{"compound": "ZnHg2CdS4", "space_group": "#8", "system": "-1.5% uniaxial strain along [100]", "method": "hybrid DFT (HSE06)", "longest distance from Cd to its first shell of neighbours [Å]": 2.534, "mean transverse strain [%]": 0.467}